DFT results

Calculations on the (11-20) surface of ordered InP0.75Sb0.25 [R3m] (8.5 Å thick layer) with SCAN+rVV10 yield a valence band maximum below the vacuum level of 5.18 eV.
With DFT-PBEsol, we obtain for the (110) surface of RhNiCu4 [P4/mmm] (5.4 Å thick layer) (remark: doubtful) a density of electronic states g(E) within roughly 0.2 eV on either side of the Fermi level of 1.104 states/eV per atom.
With DFT-HSE06, we obtain for the (11-20) surface of KAsF6 [R-3m] (3.7 Å film) a valence band maximum below the vacuum level of 11.03 eV.
With DFT-r2SCAN, we obtain for v_O^{0} in SrRuO3 [R-3c] (30-atom cell, μ_i = μ_i(pure element)) (remark: doubtful) a defect formation enthalpy ΔH_f of 3.96 eV.
Calculations on Ir_Fe (site 1 of 2) in hexagonal BaFeO3 (1 out of 6) with DFT-PBEsol (remark: doubtful) yield a ΔE_sub of 2.03 eV.
Calculations on MnCo2Ga3 [P4/mmm] with PBEsol+DMFT yield a largest persistent d-electron local moment in the paramagnet of 2.797 μ_B and a maximum short-time (τ = 0) d-shell moment of 3.141 μ_B.
With DFT-HSE06, we obtain for ordered CuIn0.5Al0.5SSe [P1] a computed largest gap near E_F of 1.796 eV and a computed energy gap between occupied and unoccupied states of 1.796 eV.
With r²SCAN-L, we obtain for Mg_W^{0} in MgWPd6 [P4/mmm] (32-atom cell, μ_i = μ_i(pure element)) (remark: doubtful: it includes the strain energy of another functional's geometry) a defect formation enthalpy ΔH_f of -2.16 eV.
With r²SCAN+rVV10, we obtain for Hf2Ni2GaBi [I-42d] an effective mass of electrons of 0.55 m_e.
Calculations on a sheet of PbI2 [P3m1] (1 layer) with DFT (LDA) yield a conduction band minimum below the vacuum level of 4.16 eV.
With PET-OMat-S (machine-learned potential), we obtain for TlCuBiCl6 [C2] a min. optical phonon freq. at Γ (imag. as negative) of 29.29 1/cm.
With DFT-HSE06, we obtain for the (110) surface of Hf3MnIr2 [P4/mmm] (4.6 Å film) (remark: doubtful: it includes the strain energy of another functional's geometry) a surface energy per unit area of 1.50 J m-2.